{"formula": "amorphous Sc0.7La0.3O1.5 on 4H-SiC", "xc": "r²SCAN with hybrid band edges", "remark": "a learned potential made the glass", "ΔEv (barrier for holes) [eV]": 2.105}
{"formula": "orthorhombic W2C(010)/bcc Nb(110)", "xc": "r²SCAN+rVV10", "separation work [J/m2]": 5.43, "shortest interfacial contact distance [angstrom]": 2.21, "work function of W2C minus that of Nb [eV]": 0.08}
{"formula": "hexagonal NbB2(10-11)/hexagonal CdSe(0001)A interface", "xc": "r²SCAN+rVV10 with HSE06 band edges", "remark": "this method failed a lab check: a barrier's change between two metals on one substrate", "n-SBH [eV]": -0.15, "p-SBH [eV]": 1.60}
{"formula": "Ho contact on GaN(10-10)", "xc": "r²SCAN with HSE06 band edges", "remark": "this method failed its lab check; 4f levels left out", "n-SBH [eV]": 0.41, "p-SBH [eV]": 2.74}
{"formula": "P63/mmc Ti2AlC(0001) on 6H SiC(0001)B", "xc": "r²SCAN+rVV10", "shortest interfacial contact distance [angstrom]": 2.29, "interface dipole potential [eV]": -0.22}
{"formula": "Ir on amorphous Al2O3", "xc": "r2SCAN", "remark": "a learned potential made the glass; this method failed a lab check: effective work function on HfO₂", "Φm,eff [eV]": 4.862}
{"formula": "hexagonal WS2(0001)/tetragonal Si3Ge(112) [diamond structure (110)] junction", "xc": "r²SCAN+rVV10 with HSE06 band edges", "VBO (WS2 relative to Si3Ge) [eV]": -0.13, "CBO (WS2 relative to Si3Ge) [eV]": 0.55}
{"formula": "MAX-phase Ti2AlN(0001)/orthorhombic Pd7Se4(110)", "xc": "r²SCAN+rVV10", "separation work [J/m2]": 4.21, "shortest interfacial contact distance [angstrom]": 2.44, "work function of Ti2AlN minus that of Pd7Se4 [eV]": -0.40}
{"formula": "Pd5B2 contact on 3C-SiC(110)", "xc": "r²SCAN with HSE06 band edges", "remark": "this method failed its lab check", "n-SBH [eV]": 0.51, "p-SBH [eV]": 1.71}
{"formula": "trigonal Li2CeN2(0001)/cubic BP(111)B", "xc": "r²SCAN+rVV10", "separation work [J/m2]": 2.64, "shortest interfacial contact distance [angstrom]": 1.29, "interface dipole potential [eV]": -3.72}
{"formula": "LiTaO3(10−10)–Rh(111) interface", "xc": "r²SCAN+rVV10 with HSE06 band edges", "n-SBH [eV]": 1.87}
{"formula": "ZrNi2Ga contact on Ga2AsP(110)", "xc": "r2SCAN", "interfacial energy γ [J/m2]": 0.62}
{"formula": "cubic ZnSe(110)/tetragonal AlInAs2(100) [zincblende (110)], coincidence cell 3", "xc": "r²SCAN+rVV10", "separation work [J/m2]": 0.59, "shortest interfacial contact distance [angstrom]": 2.39, "interface dipole energy [eV]": -0.09}
{"formula": "a-HfO2 covered by Al3Ag", "xc": "r2SCAN", "remark": "a learned potential made the glass; this method failed a lab check: effective work function on HfO₂", "Φm,eff [eV]": 3.475}
{"formula": "cubic ThN(100)/orthorhombic SiSe2(010)", "xc": "r²SCAN+rVV10", "shortest interfacial contact distance [angstrom]": 2.95, "interface dipole potential [eV]": -1.55}
{"formula": "tetragonal Y2BiO2(001)/orthorhombic Cs2Se3(010)", "xc": "r²SCAN+rVV10", "remark": "this method failed a lab check: work of separation", "separation work [J/m2]": 0.39}
{"formula": "RuB2 contact on AlGaN2(0001)", "xc": "r²SCAN with HSE06 band edges", "remark": "this method failed its lab check", "n-SBH [eV]": 1.69, "p-SBH [eV]": 2.50}
{"formula": "PtAl2 contact on c-BN(001)", "xc": "r²SCAN with HSE06 band edges", "remark": "this method failed its lab check", "n-SBH [eV]": 2.73, "p-SBH [eV]": 3.05}
{"formula": "cubic SrTiO3(100)/cubic GaAs(100), coincidence cell 2", "xc": "r²SCAN+rVV10", "separation work [J/m2]": 1.32, "shortest interfacial contact distance [angstrom]": 1.87, "interface dipole energy [eV]": -0.43}
{"formula": "Im-3m V(111) on P63/mmc WS2(0001)", "xc": "r²SCAN+rVV10 with HSE06 band edges", "remark": "this method failed a lab check: a barrier's change between two metals on one substrate", "n-SBH [eV]": 0.63, "p-SBH [eV]": 0.88}
{"formula": "BaF2(111)–Pt(111) interface", "xc": "r²SCAN+rVV10", "remark": "this method failed a lab check: a work of adhesion's change between two substrates", "ideal work of separation (W_sep) [J/m2]": 0.59, "min(W_sep, 2γ_metal) [J/m2]": 0.59, "wetting angle θ [°]": 136}
{"formula": "Fm-3m Co(100) on R-3m B6O(01-12)", "xc": "r²SCAN+rVV10 with HSE06 band edges", "remark": "this method failed a lab check: a barrier's change between two metals on one substrate", "n-SBH [eV]": 1.22, "p-SBH [eV]": 1.58}
{"formula": "trigonal CaZn2As2(0001)/hexagonal MoS2(0001) junction", "xc": "r²SCAN+rVV10 with HSE06 band edges", "VBO (CaZn2As2 relative to MoS2) [eV]": 1.15, "CBO (CaZn2As2 relative to MoS2) [eV]": 0.91}
{"formula": "Pd(111) on TiO2(001) (anatase structure)", "xc": "r²SCAN+rVV10 with HSE06 band edges", "n-SBH [eV]": 0.66, "experiment": "Pd on TiO2: Schottky barrier for electrons = 0.67 eV (initial value in air, before hydrogen exposure)"}
{"formula": "C49 ZrSi2(021)/hexagonal Mg3BN3(10-10)", "xc": "r²SCAN+rVV10", "remark": "this method failed a lab check: work of separation", "separation work [J/m2]": 1.44}
{"formula": "α-SrBr2(110)/rhombohedral CdCN2(01-12)", "xc": "r²SCAN+rVV10", "separation work [J/m2]": 0.47, "shortest interfacial contact distance [angstrom]": 2.55, "interface dipole potential [eV]": -0.64}
{"formula": "Al0.5625Ga0.4375N/Al0.875Ga0.125N on AlN(0001)", "xc": "HSE06 + spin-orbit coupling", "CBO (Al0.875Ga0.125N relative to Al0.5625Ga0.4375N) [eV]": 0.516, "theoretical bandgap of Al0.5625Ga0.4375N [eV]": 4.539, "theoretical bandgap of Al0.875Ga0.125N [eV]": 5.327}
{"formula": "amorphous Er0.7Al0.3O0.91N0.39 on monolayer WSe2", "xc": "dielectric-dependent PBE0", "remark": "a learned potential made the glass; this method failed its lab check; 4f levels left out", "theoretical band gap of the dielectric [eV]": 4.046}
{"formula": "R-3m GaGeTe(0001) on Amm2 BaTiO3(100)", "xc": "r²SCAN+rVV10 with HSE06 band edges", "VBO (GaGeTe relative to BaTiO3) [eV]": 2.73, "CBO (GaGeTe relative to BaTiO3) [eV]": 0.02}
{"formula": "P42/mnm MgF2(100) on Im-3m W(110)", "xc": "r²SCAN+rVV10", "remark": "this method missed its lab check", "electronic contribution to the film's out-of-plane dielectric constant": 1.96}
{"formula": "Zr2Ga contact on O-terminated diamond(100)", "xc": "r2SCAN", "interfacial energy γ [J/m2]": -5.80}
{"formula": "orthorhombic Cr3C2(001)/tetragonal BaWO4(001)", "xc": "r²SCAN+rVV10", "shortest interfacial contact distance [angstrom]": 1.97, "interface dipole potential [eV]": 1.28}